We ran r²SCAN on Co2Zn [P21/m] and found that its E_hull (compound itself excluded from the hull) is 83 meV per atom and its DOS(EF) is 0.65 per eV per atom. When Zn9B2N8 [P213] is calculated with r²SCAN, the E_hull (compound itself excluded from the hull) is 196 meV per atom. When Sc3ZrGaSi2Te [Cmcm] is calculated with r2SCAN+rVV10, the E_hull (compound itself excluded from the hull) is 30 meV per atom and the atomization energy per atom is 5.19 eV atom⁻¹. We ran r2SCAN+rVV10 on CaY2HfSe6 [C2/m] and found that its E_hull (compound itself excluded from the hull) is 37 meV per atom. When CsSc4S6 [P21/m] is calculated with r²SCAN, the E_hull (compound itself excluded from the hull) is 12 meV per atom and the DOS(EF) is 0.29 per eV per atom. We ran r2SCAN+rVV10 on ZnIn10Al8SiP20 [P1] and found that its E_hull (compound itself excluded from the hull) is 13 meV per atom. We ran r2SCAN+rVV10 on HfTe [P4/nmm] and found that its E_hull (compound itself excluded from the hull) is 12 meV per atom and its DOS(EF) is 0.56 per eV per atom. We ran HSEsol on BeIn15As15Se [Cm] and found that its E_hull (compound itself excluded from the hull) is 29 meV per atom. We ran r²SCAN on Y2TiN2Se2 [I41/acd] and found that its E_hull (compound itself excluded from the hull) is 43 meV per atom. We ran r²SCAN on KC3ON4H [P21/c] and found that its E_hull (compound itself excluded from the hull) is 40 meV per atom. We ran r²SCAN on Sr3PtHf2O9 [P21/c] and found that its E_hull (compound itself excluded from the hull) is 1 meV per atom. When MnScHf3N5 [Cm] is calculated with r²SCAN, the E_hull (compound itself excluded from the hull) is 10 meV per atom and the DOS(EF) is 0.20 per eV per atom. We ran r²SCAN on Mn15FeV4N20 [P4/m] and found that its E_hull (compound itself excluded from the hull) is 49 meV per atom and its DOS(EF) is 0.48 per eV per atom. When NaNpO3 [Pnma] is calculated with r²SCAN, the E_hull (compound itself excluded from the hull) is 46 meV per atom. We ran r²SCAN on Sc5RhPd3Cu [P4/nmm] and found that its E_hull (compound itself excluded from the hull) is 32 meV per atom and its DOS(EF) is 0.59 per eV per atom. We ran GGA-PBEsol on Zr14O3N13 [Pm] and found that its E_hull (compound itself excluded from the hull) is 65 meV per atom and its DOS(EF) is 0.17 per eV per atom. We ran r²SCAN on TaPt5Si [P4/mmm] (remark: with spin-orbit coupling) and found that its E_hull (compound itself excluded from the hull) is 32 meV per atom. When Zn8Ga4TaSb3N16 [P1] is calculated with r²SCAN, the E_hull (compound itself excluded from the hull) is 22 meV per atom. When Mg7Cu8CdP8 [Pm] is calculated with r²SCAN, the E_hull (compound itself excluded from the hull) is 18 meV per atom and the atomization energy per atom is 3.42 eV atom⁻¹. We ran r²SCAN on FeSi22O44(PO4) [P1] and found that its E_hull (compound itself excluded from the hull) is 30 meV per atom. We ran r²SCAN on Zr12CdTlC6Te4 [P-6] and found that its E_hull (compound itself excluded from the hull) is 22 meV per atom and its DOS(EF) is 0.19 per eV per atom. When Na3AlTe3 [Pnma] is calculated with r2SCAN+rVV10, the E_hull (compound itself excluded from the hull) is -19 meV per atom. When BaPbBiSbO6 [P21] is calculated with r²SCAN (remark: with spin-orbit coupling), the E_hull (compound itself excluded from the hull) is 33 meV per atom. We ran r²SCAN on Na2Zr9C6O6 [C2/m] and found that its E_hull (compound itself excluded from the hull) is 37 meV per atom. We ran r²SCAN on Ti6Nb2N8Te [Cmmm] and found that its E_hull (compound itself excluded from the hull) is 126 meV per atom and its DOS(EF) is 0.42 per eV per atom. When SrSi4O9 [P21] is calculated with r²SCAN, the E_hull (compound itself excluded from the hull) is 35 meV per atom. We ran r2SCAN+U on AuGe7V16O48 [P1] and found that its E_hull (compound itself excluded from the hull) is 79 meV per atom. When Cu2O (cuprous oxide) [C2/m] is calculated with r2SCAN+U+rVV10, the E_hull (compound itself excluded from the hull) is 48 meV per atom. We ran r2SCAN+rVV10 on ThRh2As [Pnma] and found that its E_hull (compound itself excluded from the hull) is 49 meV per atom and its DOS(EF) is 0.54 per eV per atom. We ran r²SCAN on Sc4Mg11Si [P21/m] and found that its E_hull (compound itself excluded from the hull) is 65 meV per atom and its DOS(EF) is 0.49 per eV per atom. When Al17P18H3 [Cm] is calculated with r²SCAN, the E_hull (compound itself excluded from the hull) is 23 meV per atom. When CuTe2O4I [Pca21] is calculated with r2SCAN+rVV10 (remark: with spin-orbit coupling), the E_hull (compound itself excluded from the hull) is 31 meV per atom.